Simulation summary

| formula | symmetry | case | functional | remark | result |
|---|---|---|---|---|---|
| Ti5MnIr6 (001) | P2/m | 6.6 Å film | HSE06 | not the ground state; doubtful: it includes the strain energy of another functional's geometry | surface energy σ 2.29 J/m² |
| GaVO4 | Pnc2 | Si dopant on a Ga site (Si_Ga), 25% Si | LDA | - | total magnetization of the cell 1 μB; largest local spin magnetic moment μ_spin 0.657 μB |
| NH4At (110) | P-43m | 12.3 Å film | HSE06 | - | calculated band gap E_g 3.18 eV |
| NbNiAl2 | P4/mmm | - | r2SCAN | - | formation energy -0.54 eV atom⁻¹ |
| Sr3SiCl2 | Immm | (100) surface, 12.2 Å film | HSE06 | - | surface energy σ 0.40 J/m² |
| InGa3Al2N6 | P31m | neutral vacancy on the N sublattice (VN) (next to 2 Al, 1 Ga and 1 In), 36-atom cell | HSE06 | - | calculated largest spacing between adjacent energy levels near the Fermi level 1.992 eV; calculated highest occupied to lowest unoccupied eigenvalue gap 0.606 eV; total magnetization of the cell 1 μB; largest local spin magnetic moment μ_spin 0.080 μB |
| Ga5P3As2 | Imm2 | - | MACE-MPA-0 (machine-learned potential) | - | cell volume per atom 21.9 A^3/atom |
| HfMoN2 | P-6m2 | - | r2SCAN | - | formation energy -1.02 eV atom⁻¹ |
| Ca2HfTaN4 | P2/m | P dopant on a N site (PN) (next to 3 Ca, 2 Hf and 1 Ta), 1 in 16 | HSE06 | - | electronic density of states near the Fermi level (within about 0.4 eV) 0.172 states/eV per atom |
| Sr2Ag | C2/m | - | r2SCAN | - | electronic density of states near the Fermi level (within about 0.4 eV) 0.802 states/eV per atom |
| Hf3S2SeTe3 | P31m | neutral vacancy on the Te sublattice (VTe), 27-atom cell | HSE06+D3(BJ) | - | calculated largest spacing between adjacent energy levels near the Fermi level 0.729 eV; calculated highest occupied to lowest unoccupied eigenvalue gap 0.000 eV |
| Ir3Sn4 | - | thin film exposing the (10-11) face, about 7 Å thick | HSE06 | - | calculated band gap E_g 0.00 eV |